Calculated properties

CoSi (space group Pmmn) / GGA-PBE (remark: doubtful: it includes the strain energy of another functional's geometry) / total-energy difference E − E_P213: 186.0 meV/atom